At the r²SCAN+D4 level, a neutral Sb-on-Ga antisite (Sb_Ga) (site 1 of 3) in indium gallium antimonide (InGa3Sb4) in Pm (calculated in a cell of 32 atoms) shows a net spin magnetisation per cell of 0.000 μB and a largest local magnetic moment (spin contribution) of 0.000 μB.